Calculated properties

crystal & space group & system & theory & electron affinity [eV] \\
\hline
TiSnO$_{3}$(100) & P2$_{1}$/m & Sn-terminated, with O beneath, from the bulk band edges & r2SCAN+rVV10 & 3.1 \\
Al4SbAs3 & P-43m & (110) surface, ending in Al2As2 over Al2SbAs, from the bulk band edges & DFT-HSE06 & 4.1 \\
Tl$_{2}$Sn$_{2}$S$_{3}$(20$\bar{1}$) & C2/c & TlSnS-terminated, with S beneath, from the bulk band edges & r2SCAN+rVV10 & 3.7 \\
CaY$_{2}$Te$_{2}$Se$_{2}$(001) & P2/m & terminated by half a plane of Ca, with Te beneath, from the bulk band edges & r2SCAN+rVV10 & 2.2 \\